formula; symmetry; functional; result
La12Co6Ni; Im-3; DFT (r2SCAN); "mean Bader atomic volume of lanthanum 27.9 Å3; mean Bader atomic volume of cobalt 21.8 Å3; mean Bader atomic volume of nickel 36.0 Å3"
Co3NbO8; Cc, no. 9; r2SCAN+U; "mean Bader atomic volume of cobalt 6.9 Å3; mean Bader atomic volume of niobium 9.2 Å3; mean Bader atomic volume of oxygen 11.9 Å3"
Cs2O9P2U; Pmmn, no. 59; DFT (r2SCAN); "mean Bader atomic volume of cesium 36.8 Å3; mean Bader atomic volume of uranium 15.1 Å3; mean Bader atomic volume of phosphorus 3.0 Å3; mean Bader atomic volume of oxygen 17.4 Å3"
F4H2K; P-1, no. 2; r2SCAN+rVV10; "mean Bader atomic volume of potassium 18.7 Å3; mean Bader atomic volume of hydrogen 0.9 Å3; mean Bader atomic volume of fluorine 16.1 Å3"
Cl2Cu3Se; Cc, no. 9; DFT (r2SCAN); "mean Bader atomic volume of copper 14.5 Å3; mean Bader atomic volume of selenium 27.1 Å3; mean Bader atomic volume of chlorine 24.5 Å3"
Ba2Ga2Ge2As; C2/m; DFT (r2SCAN); "mean Bader atomic volume of barium 29.0 Å3; mean Bader atomic volume of gallium 19.9 Å3; mean Bader atomic volume of germanium 27.1 Å3; mean Bader atomic volume of arsenic 38.2 Å3"
BaO9V7; P4/mmm, no. 123; r2SCAN+U; "mean Bader atomic volume of barium 21.0 Å3; mean Bader atomic volume of vanadium 9.8 Å3; mean Bader atomic volume of oxygen 11.4 Å3"
CoTa2V3; R-3m, no. 166; DFT (r2SCAN); "mean Bader atomic volume of tantalum 17.1 Å3; mean Bader atomic volume of vanadium 12.2 Å3; mean Bader atomic volume of cobalt 15.5 Å3"
Ba12InC18H4; C2/m, no. 12; r2SCAN+rVV10; "mean Bader atomic volume of barium 27.6 Å3; mean Bader atomic volume of indium 66.4 Å3; mean Bader atomic volume of carbon 15.9 Å3; mean Bader atomic volume of hydrogen 14.8 Å3"
MoNbPt6; Pmm2, no. 25; DFT (r2SCAN); "mean Bader atomic volume of niobium 11.6 Å3; mean Bader atomic volume of molybdenum 12.3 Å3; mean Bader atomic volume of platinum 16.6 Å3"
MgV2Rh3Sb3; Cc; DFT (r2SCAN); "mean Bader atomic volume of magnesium 5.8 Å3; mean Bader atomic volume of vanadium 11.6 Å3; mean Bader atomic volume of rhodium 21.6 Å3; mean Bader atomic volume of antimony 24.6 Å3"
O8P2PaRb2; P-3, no. 147; DFT (r2SCAN); "mean Bader atomic volume of rubidium 27.1 Å3; mean Bader atomic volume of protactinium 18.1 Å3; mean Bader atomic volume of phosphorus 2.8 Å3; mean Bader atomic volume of oxygen 17.9 Å3"
GeNbNi6; P-6m2, no. 187; DFT (r2SCAN); "mean Bader atomic volume of niobium 12.2 Å3; mean Bader atomic volume of nickel 11.2 Å3; mean Bader atomic volume of germanium 12.9 Å3"
Au3Pd4Ta; C2/m, no. 12; DFT (r2SCAN); "mean Bader atomic volume of tantalum 12.9 Å3; mean Bader atomic volume of palladium 15.5 Å3; mean Bader atomic volume of gold 17.7 Å3"
FeSe2; Cmce, no. 64; r2SCAN+rVV10; "mean Bader atomic volume of iron 10.1 Å3; mean Bader atomic volume of selenium 24.7 Å3"
CdCl6Hf; P-31c, no. 163; r2SCAN+rVV10; "mean Bader atomic volume of cadmium 15.7 Å3; mean Bader atomic volume of hafnium 11.4 Å3; mean Bader atomic volume of chlorine 30.5 Å3"
CsBa2Br5; P21/c; r2SCAN+rVV10; "mean Bader atomic volume of cesium 38.3 Å3; mean Bader atomic volume of barium 27.2 Å3; mean Bader atomic volume of bromine 40.1 Å3"
Np3CmO8; P-1, no. 2; r2SCAN+U; "mean Bader atomic volume of neptunium 15.3 Å3; ⟨V_Bader⟩(Cm) 16.4 Å3; mean Bader atomic volume of oxygen 12.3 Å3"
Y2Ru4IrB4; Fmmm; DFT (r2SCAN); "mean Bader atomic volume of yttrium 14.5 Å3; mean Bader atomic volume of ruthenium 16.6 Å3; mean Bader atomic volume of iridium 19.8 Å3; mean Bader atomic volume of boron 8.8 Å3"
DyK3O6Y2; C2/m, no. 12; DFT (r2SCAN); "mean Bader atomic volume of potassium 18.5 Å3; mean Bader atomic volume of dysprosium 13.8 Å3; mean Bader atomic volume of yttrium 12.7 Å3; mean Bader atomic volume of oxygen 16.2 Å3"
Br5CdInMn; C2/c, no. 15; r2SCAN+U+rVV10; "mean Bader atomic volume of cadmium 17.3 Å3; mean Bader atomic volume of manganese 15.2 Å3; mean Bader atomic volume of indium 31.9 Å3; mean Bader atomic volume of bromine 37.9 Å3"
Mg(IO3)2·4H2O; P21/c; r2SCAN+rVV10; "mean Bader atomic volume of magnesium 4.6 Å3; mean Bader atomic volume of hydrogen 1.6 Å3; mean Bader atomic volume of iodine 17.7 Å3; mean Bader atomic volume of oxygen 16.5 Å3"
B2Dy2Na2O10Te; P21/c, no. 14; DFT (r2SCAN); "mean Bader atomic volume of sodium 8.7 Å3; mean Bader atomic volume of dysprosium 13.3 Å3; mean Bader atomic volume of boron 1.5 Å3; mean Bader atomic volume of tellurium 8.4 Å3; mean Bader atomic volume of oxygen 14.9 Å3"
Ni3VSe2S2; Cmm2; DFT (r2SCAN); "mean Bader atomic volume of nickel 13.3 Å3; mean Bader atomic volume of vanadium 9.4 Å3; mean Bader atomic volume of selenium 27.2 Å3; mean Bader atomic volume of sulfur 24.0 Å3"